Compound  Case  Theory  Remark  Gibbs energy of the first transition state relative to the separated reactants (Si-F forms and 2 H transfers, 25 °C) [kJ/mol]  Gibbs energy of the second transition state relative to the separated reactants (Si-O breaks and 2 H transfers, 25 °C) [kJ/mol]
the aqueous cleavage of the Si-O bond of Si(CH3)2-O in the ring Si(CH3)2O(SiH2O)2 (a cluster model of a low-k organosilicate) by HF  3 further explicit waters, etchant at 1 mol/L, associative path  ωB97M-V/SMD//B3LYP-D4  this method missed its lab check; in ωB97M-V/SMD it lies below a neighboring minimum, so is no barrier from that side  82.4  87.0